Simulation summary

Task: estimate the GGA-PBEsol result for Rb6OTe2 (P-3m1).
Answer: static dielectric constant 9.9

Task: estimate the r²SCAN result for SrNa6F8 (R-3).
Answer: static dielectric constant 5.6

Q: What does r²SCAN give for InBi2AsTa4O16 (P1)?
A: The static dielectric constant is 38.4.

Q: What does r²SCAN give for K2GeCl6 (I4/m)?
A: The static dielectric constant is 7.0.